{"compound": "Mn3CuAl4", "space_group": "Pmmm", "method": "r²SCAN+SOC", "total magnetic moment per atom [Bohr magnetons per atom]": 1.04}
{"compound": "cubic ZnIrBa₂Se₆", "space_group": "Fm3̄m", "method": "WC", "DOS within ~0.2 eV of EF [states/eV per atom]": 1.404}
{"compound": "CsCl-type SrSe", "space_group": "Pm-3m", "method": "DFT-r2SCAN", "harmonic mean of the directional hole effective masses [m_0]": 0.367}
{"compound": "orthorhombic SnFe₅", "space_group": "Cmmm", "method": "DFT-PBEsol", "total magnetic moment per atom [Bohr magnetons per atom]": 1.84}
{"compound": "r-boron nitride", "space_group": "R3m", "system": "at p = 6 GPa", "method": "DFT-HSE06", "conduction-band effective mass [m_0]": 0.43}
{"compound": "orthorhombic Nb₇C₂N₅", "space_group": "Immm", "system": "ε_biax = +1% in the (010) plane", "method": "DFT-PBEsol", "volume per atom [Å³/atom]": 10.8}
{"compound": "orthorhombic Sn₃Fe₂Mn", "space_group": "Cmmm", "method": "DFT-PBEsol", "total magnetic moment per atom [Bohr magnetons per atom]": 0.87}
{"compound": "trigonal SnNb₂Pb₃O₉", "space_group": "P3̄m1", "method": "r²SCAN+rVV10", "DOS within ~0.4 eV of EF [states/eV per atom]": 0.348}
{"compound": "hexagonal Co₃Ir₃W₂", "space_group": "P6̄m2", "system": "ε_biax = +0.75% in the (112̄0) plane", "method": "DFT-PBEsol", "DOS within ~0.2 eV of EF [states/eV per atom]": 0.714, "electron spin polarization in an energy window around EF [%]": 11.00, "largest atomic spin magnetic moment [μ_B]": 0.572, "E_strained − E_unstrained [meV/atom]": 2.900, "mean in-plane stress (negative in compression) [GPa]": 4.867}
{"compound": "scheelite-type samarium arsenate", "method": "PBEsol+SOC", "total magnetic moment per atom [Bohr magnetons per atom]": 0.83}
{"compound": "monoclinic MoSr₃O₆", "space_group": "C2/m", "system": "uniaxial strain ε = -1.5% along [010]", "method": "DFT-r2SCAN", "calculated band-gap energy [eV]": 2.57}
{"compound": "orthorhombic C₃H₇NO₂Se", "space_group": "P2₁2₁2₁", "method": "HSE12s", "remark": "doubtful", "harmonic mean of the directional hole effective masses [m_0]": 6.636}
{"compound": "monoclinic Zr₃HfSi₂Ge₂", "space_group": "Pm", "method": "PET-MAD-S 1.6 (machine-learned potential)", "B0 [GPa]": 122}
{"compound": "orthorhombic Au₂Cs₄AsP", "space_group": "Amm2", "system": "uniaxial ε_[100] = -2.4%, ε⊥ = 0", "method": "TASK", "calculated band-gap energy [eV]": 1.63}
{"compound": "monoclinic Ag₂CaGeS₃Se", "space_group": "P2₁", "system": "lattice parameters set to SrAg₂GeS₃Se values", "method": "DFT-PBEsol", "remark": "doubtful: the gap is so narrow that the bands may be inverted", "conduction-band effective mass [m_0]": 0.44}
{"compound": "orthorhombic WAlN₃", "space_group": "Pmc2₁", "method": "DFT-HSE06", "strong-absorption onset (α = 10 μm⁻¹) [eV]": 2.726, "reflectance R at λ = 589 nm [%]": 25.46, "real part of the complex refractive index at 589 nm": 3.037, "imaginary refractive index (589 nm)": 0.000, "real part of the complex refractive index at 193 nm": 2.096, "imaginary refractive index (193 nm)": 1.436}